First-principles data

## RbSc3Se4 (P63/mmc)
r²SCAN results
mass density: 4.69 g/cm^3
formation energy ΔE_cp relative to the most competing phases: 18 meV/atom
cohesive energy E_c: 4.69 eV atom⁻¹
D(E_F): 0.47 per eV per atom

## Ti4NbIn3 (P4/mmm)
r²SCAN results
mass density: 7.09 g/cm^3
formation energy ΔE_cp relative to the most competing phases: 18 meV/atom
cohesive energy E_c: 4.27 eV atom⁻¹
D(E_F): 0.43 per eV per atom

## La5AlSi2O13 (P2_1/m)
r²SCAN results
mass density: 5.49 g/cm^3
formation energy ΔE_cp relative to the most competing phases: 3 meV/atom
cohesive energy E_c: 6.91 eV atom⁻¹

## alpha-TiO (C2/m), (010) slab
r²SCAN results
WF: 2.67 eV
measured: TiO (phase not stated): work function 4.7 eV (photoemission spectroscopy)

## Ti2CuGe4 (Cmcm)
r2SCAN, harmonic results
min. optical phonon freq. at Γ (DFT-r2SCAN, neg. if imag.): 62 1/cm
highest q = 0 phonon frequency from the analytic part of the r2SCAN dynamical matrix: 280 1/cm
r2SCAN frequency of the softest cell-doubling mode (imaginary shown as negative): 33 1/cm
largest-magnitude imaginary frequency in the r2SCAN phonon spectrum (shown as negative, 0 if none): 0 1/cm
highest phonon frequency calculated with r2SCAN: 284 1/cm
avg. phonon freq. (DFT, r2SCAN): 185 1/cm

## ordered Ge0.25Si0.75O2 (P3_221)
Boltzmann equation in r2SCAN results
wave-like tunneling fraction of the lattice thermal conductivity at room temperature from the Boltzmann transport equation with r2SCAN: 14.00 %
κ_L anisotropy (max/min) at room temperature from the r²SCAN phonon BTE: 2.25
smallest eigenvalue of the κ_L tensor at room temperature (r2SCAN-BTE): 3.08 W/m-K
average phonon linewidth-to-frequency ratio at room temperature from the Boltzmann transport equation with r2SCAN: 1.70 %
orientationally averaged κ_lat at room temperature from r2SCAN: 4.36 W/m-K

## Sr7Au5 (C2/m)
r2SCAN+rVV10 results
formation energy from the elements: -0.63 eV atom⁻¹

## Li9SrAl3 (C2/m)
r²SCAN results
mass density: 1.44 g/cm^3
formation energy ΔE_cp relative to the most competing phases: 19 meV/atom
cohesive energy E_c: 2.16 eV atom⁻¹
D(E_F): 0.41 per eV per atom

## Mg2Te3O8 (C2/c)
HSE06, with r2SCAN's spin-orbit correction results
theoretical band gap energy E_g of the photodiode material: 4.90 eV

## CoNiSi4 (P4/mmm)
r²SCAN results
compression modulus: 189 GPa

## Ca2MnS3 (Pnma)
r2SCAN+rVV10 results
modulus of elasticity in shear: 28 GPa
modulus of elasticity: 72 GPa

## RuRh4 (R-3m)
optB86b-vdW results
average volume per atom: 13.7 Å³ per atom

## KCdGeAs2 (P-1)
r²SCAN results
formation energy from the elements: -0.40 eV atom⁻¹

## Ca2Au3In5 (Cmc21), (021) surface
r2SCAN+rVV10 results
surface energy γ: 0.96 J m⁻²

## HgTeO4 (P2/c)
HSEsol, of the electrons alone, at long wavelengths results
optical index n: 1.965
double refraction: 0.218

## Sr2ZnAl3 (Cm)
GGA-PBEsol results
modulus of elasticity in shear: 33 GPa
modulus of elasticity: 80 GPa